Simulation summary

## tetragonal BaSr₂Sn₃O₉ [P4/mmm], +3% biaxial strain in the (001) plane, other dimensions held
GGA-PBEsol results
remark: doubtful
hole effective mass (harmonic mean over directions): 1.099 m_0

## BaSrHf2O6 [Fm-3m]
GGA-PBEsol results
remark: doubtful
hole effective mass (harmonic mean over directions): 1.252 m_0

## trigonal ordered WSe₁.₂₅Te₀.₇₅ [P3m1], -1.5% uniaxial strain along [1-100]
LDA results
remark: doubtful
hole effective mass (harmonic mean over directions): 1.074 m_0

## 15R-SiC [R3m], +0.5% uniaxial strain along [0001]
GFN1-xTB (tight binding) results
hole effective mass (harmonic mean over directions): 1.001 m_0
E_strain: 0.378 meV/atom
uniaxial tensile stress (negative in compression): 2.126 GPa
experiment: unstrained SiC (phase not stated): hole mass = 1 m_e